First-principles data

tetragonal Al₂MoO₆ [P4₂/mnm, #136] was studied in r2SCAN+U, where its ρ equals 4.73 g cm⁻³ and its energy above the lowest-energy combination of other phases equals 51 meV/atom. Within DFT-r2SCAN, Zr4CoGa [P4/mcc] (no spin) is found to have a ρ of 7.01 g cm⁻³, an energy of cohesion of 5.37 eV per atom and a density of states at the Fermi energy of 1.394 per eV per atom. orthorhombic TlSn₃Te₄ [Cmmm, #65] was studied in r2SCAN+rVV10, where its ρ equals 6.97 g cm⁻³, its energy above the lowest-energy combination of other phases equals 14 meV/atom, its energy of cohesion equals 3.10 eV per atom and its density of states at the Fermi energy equals 0.42 per eV per atom. Within DFT-r2SCAN, monoclinic CoGa [P2₁, #4] is found to have a ρ of 8.65 g cm⁻³, an energy above the lowest-energy combination of other phases of 84 meV/atom, an energy of cohesion of 3.89 eV per atom and a density of states at the Fermi energy of 0.55 per eV per atom. Within DFT-r2SCAN, trigonal Ga₄Al₂O₉ [P3̄c1, #165] is found to have a ρ of 5.70 g cm⁻³, an energy above the lowest-energy combination of other phases of 20 meV/atom and an energy of cohesion of 5.41 eV per atom. tetragonal Cu₅GeP [P4/mmm, #123] was studied in DFT-r2SCAN, where its ρ equals 7.77 g cm⁻³, its energy above the lowest-energy combination of other phases equals 34 meV/atom, its energy of cohesion equals 3.84 eV per atom and its density of states at the Fermi energy equals 0.26 per eV per atom. hexagonal Nd₃N₂Cl [P6₃/mmc, #194] was studied in vdW-DF3-opt2, where its ρ equals 7.17 g cm⁻³, its energy above the lowest-energy combination of other phases equals -8 meV/atom and its density of states at the Fermi energy equals 0.27 per eV per atom. Lu2UO6 [Immm] was studied in DFT-r2SCAN, where its ρ equals 10.49 g cm⁻³, its energy above the lowest-energy combination of other phases equals -51 meV/atom and its energy of cohesion equals 7.16 eV per atom. Within DFT-r2SCAN, DyWB4 [Pbam] is found to have a ρ of 10.21 g cm⁻³ and an energy above the lowest-energy combination of other phases of -46 meV/atom. rhombohedral Y₆TeO₁₂ [R3̄, #148] was studied in r2SCAN+rVV10, where its ρ equals 5.54 g cm⁻³, its energy above the lowest-energy combination of other phases equals -46 meV/atom and its energy of cohesion equals 6.75 eV per atom. CsLiCdTe2 [I-4m2] was studied in r2SCAN+rVV10, where its ρ equals 5.06 g cm⁻³, its energy above the lowest-energy combination of other phases equals -48 meV/atom and its energy of cohesion equals 2.81 eV per atom. half-Heusler MgCuSn was studied in DFT-r2SCAN, where its ρ equals 5.82 g cm⁻³, its energy above the lowest-energy combination of other phases equals -33 meV/atom, its energy of cohesion equals 3.14 eV per atom and its density of states at the Fermi energy equals 0.33 per eV per atom. Within DFT-r2SCAN, Ti4SiC2 [Cmcm] is found to have a ρ of 4.55 g cm⁻³, an energy above the lowest-energy combination of other phases of 47 meV/atom, an energy of cohesion of 6.40 eV per atom and a density of states at the Fermi energy of 0.43 per eV per atom. Within DFT-r2SCAN, trigonal Y₃SbSe₂ [P3̄m1, #164] is found to have a ρ of 5.85 g cm⁻³, an energy above the lowest-energy combination of other phases of 11 meV/atom, an energy of cohesion of 5.13 eV per atom and a density of states at the Fermi energy of 0.39 per eV per atom. rhombohedral Nb₇Fe₆ [R3̄m, #166] was studied in DFT-r2SCAN, where its ρ equals 8.37 g cm⁻³, its energy above the lowest-energy combination of other phases equals 10 meV/atom, its energy of cohesion equals 5.63 eV per atom and its density of states at the Fermi energy equals 0.72 per eV per atom. Ca3Au4 [R-3] was studied in r2SCAN+rVV10, where its ρ equals 9.49 g cm⁻³, its energy above the lowest-energy combination of other phases equals 4 meV/atom, its energy of cohesion equals 3.91 eV per atom and its density of states at the Fermi energy equals 0.38 per eV per atom.